formula	space group	case	functional	remark	result	experiment
ordered In0.6Ga0.4As0.8Sb0.2	R3m, #160	at a pressure of 3 GPa	GGA-PBEsol	without LO-TO splitting	top zone-centre optical mode 266 cm-1	-
BaTaNO2	P4mm	-	LDA	doubtful: it includes the strain energy of another functional's geometry	formation enthalpy -2.7 eV per atom	-
ordered Mg0.4Zn0.6O	I4/mmm, #139	ε_biax = +3% in the (001) plane	PET-OMAD-S+D3(BJ) (machine-learned potential)	-	volume 10 Å³/atom	-
GeSi2	P3m1, #156	-	r²SCAN	without LO-TO splitting	top zone-centre optical mode 497 cm-1	-
ZnAl4Sb4S	R3m	+2.25% shear strain between [0001] and [1-100]	r²SCAN	-	elastic strain energy 1.185 meV/atom; tangential stress 0.605 GPa	-
MoFeIr2	I-4m2	-	PET-OMat-S (machine-learned potential)	without LO-TO splitting	top zone-centre optical mode 203 cm-1	-
A15 V3Co	-	-	mBEEF	-	volume 12 Å³/atom	-
YPt2Al3	P6/mmm	-	HSE	-	bulk modulus 140 GPa	-
MgSnN2	I41/amd, #141	-	GGA-PBEsol	-	G_H 125.6 GPa; polycrystalline Young's modulus (Hill) 299.8 GPa; elastic constant C11 295.8 GPa; elastic constant C12 100.8 GPa; elastic constant C13 104.5 GPa	-
Al2B3P4Sb	R3m, #160	-	PET-OMAD-S (machine-learned potential)	-	G_H 61.65 GPa; polycrystalline Young's modulus (Hill) 155.0 GPa; elastic constant C11 187.8 GPa; elastic constant C12 61.20 GPa; elastic constant C13 55.06 GPa; elastic constant C33 245.1 GPa	-
Ba2GdTaO6	Fm-3m, #225	keeping the Ba2ScTaO6 lattice	DD-r²SCANH	-	magnetic moment 0.7 Bohr magnetons per atom	-
γ-Si3N4	-	+0.8% [001] uniaxial strain	r²SCAN	-	volumetric mass density 4.017 g/cm^3; mean distance to the closest neighbouring atom 1.804 Å; shortest Si nearest-neighbour distance 1.776 Å; maximum distance from Si to its first-shell neighbors 1.889 Å; average strain perpendicular to the loading direction -0.206 %	unstrained Si3N4 (γ (cubic spinel), Fd-3m): density = 4.012 g/cm³ (polycrystal)